Compound & Case & Method & Remark & Result \\
\hline
H-terminated 4H-SiC(0001) (one H per surface Si atom) & etch step (*C)Si(OH)3 + H2O(g) + H2O(g) → *CH + H2O(g) + Si(OH)4(g) (H2O breaking the last Si-C back bond, with a second H2O as the proton's relay; once the site has reacted with 2 H2O), simulation box with 0.98 nm² in-plane area & HSE06-D3(BJ)//r²SCAN+rVV10 & not checked against measurements; on the hexagonally stacked one of this polytype's two terraces & E_coads (both molecules before reaction, negative when bound) -1.10 eV \\
β-Si₃N₄(0001) at surface densities of 6.0 F nm⁻² and 6.0 NH nm⁻² & etch step (*N)2(*NH)SiF + HF(g) + H2O(g) → (*N)(*NH)SiF2 + *NH + H2O(g) (HF breaking the Si-N back bond (to *N), with H2O as the proton's relay), simulation box with 1.50 nm² in-plane area & HSE06-D3(BJ)//r²SCAN+rVV10 with a ωB97M-V cluster correction & not checked against measurements & E_coads (both molecules before reaction, negative when bound) -0.88 eV; net energy change from isolated reactants to isolated products 0.13 eV; ΔE_rxn from isolated reactants to adsorbed products (before desorption) -0.27 eV \\
hydroxylated MgO(111), 13.1 bridging OH/nm² & etch step *Mg + *OH + HF(g) + NH3(g) → *Mg-F + H2O(g) + NH3(g) (HF turning OH into H2O, with NH3 as the proton's relay), simulation box with 0.91 nm² in-plane area & RPBE//r²SCAN+rVV10 & not checked against measurements & E_coads (both molecules before reaction, negative when bound) -0.55 eV; E(separated products) − E(separated reactants) at the best site found -1.05 eV \\
H-covered Ge(111) with one adatom bound to each topmost Ge & etch step (*Ge)SiH2(OH) + HF(g) + H2O(g) → *GeH + H2O(g) + SiH2F(OH)(g) (HF breaking the last Si-Ge back bond, with H2O as the proton's relay), simulation box with 1.25 nm² in-plane area & r²SCAN+rVV10 & not checked against measurements & E_coads (both molecules before reaction, negative when bound) -0.96 eV; net energy change from isolated reactants to isolated products -1.13 eV; ΔE_rxn from isolated reactants to adsorbed products (before desorption) -1.55 eV; total desorption energy of the two gaseous products 0.42 eV \\
fluorinated Ia-3 In₂O₃(111) carrying 10.1 F per square nanometre & etch step *InF3 + *O + HF(g) + H2O(g) → *InF3-F + *O-H + H2O(g) (HF splitting its H-F bond over InF3 and O, with H2O as the proton's relay), at a site with one In that starts bonded to O at 2.09, O at 2.17, O at 2.29, F at 2.11, F at 2.16 and F at 2.24 Å, 1.78 nm² cell & rev-vdW-DF2//r²SCAN+rVV10 & not checked against measurements; the surface has many forms, and lower ones may exist & E_coads (both molecules before reaction, negative when bound) -1.74 eV \\
Si₀.₅Ge₀.₅(100) with each Si–Ge dimer capped by OH at Si and H at Ge, alternating sides along the row & etch step (*Ge)2(*GeH)Si(OH) + H2O(g) + H2O(g) → (*Ge)(*GeH)Si(OH)2 + *GeH + H2O(g) (H2O breaking the Si-Ge back bond, with a second H2O as the proton's relay), cleavage of the 2.39 Å bond of the Si initially coordinated by O at 1.66 Å and Ge at 2.39, 2.39 and 2.46 Å, cell area 1.22 nm² & RPBE//r²SCAN+rVV10 & not checked against measurements; one random arrangement of the alloy & E_coads (both molecules before reaction, negative when bound) -0.57 eV; net energy change from isolated reactants to isolated products 0.15 eV; E(separated products) − E(separated reactants) at the best site found 0.05 eV; ΔE_rxn from isolated reactants to adsorbed products (before desorption) 0.16 eV; desorption energy E_des of the volatile product -0.01 eV \\
NH₂/OH/NH-terminated a-Si₂N₂O (1.7, 3.4 and 3.4 groups/nm², respectively) & etch step (*NH)2(*O)Si(OH) + HF(g) + HF(g) → (*NH)2(*O)SiF + HF(g) + H2O(g) (HF replacing OH, with a second HF as the proton's relay), central Si with r(Si–O) = 1.62, 1.66 Å and r(Si–N) = 1.70, 1.73 Å before reaction, scissile bond 1.62 Å, A_cell = 1.18 nm² & r²SCAN+rVV10 & not checked against measurements; one patch of a glass that a learned potential made; one site of one small amorphous model; the surface is metastable, as it has a lower form & E_coads (both molecules before reaction, negative when bound) -1.78 eV \\
amorphous SiO₂ with a surface concentration of 1.4 free –OH sites/nm² & etch step (*O)3Si(OH) + HF(g) + H2O(g) → (*O)3SiF + H2O(g) + H2O(g) (HF replacing OH, with H2O as the proton's relay), Si center with Si-O distances of 1.62, 1.63, 1.65 and 1.66 Å before reaction, 1.62 Å bond cleaved, 1.45 nm² simulation cell & HSE06-D3(BJ)//r²SCAN+rVV10 & not checked against measurements; one patch of a glass that a learned potential made; one site of one small amorphous model; the surface is metastable, as it has a lower form & E_coads (both molecules before reaction, negative when bound) -1.23 eV; net energy change from isolated reactants to isolated products -0.36 eV; ΔE_rxn from isolated reactants to adsorbed products (before desorption) -1.07 eV; total desorption energy of the two gaseous products 0.71 eV \\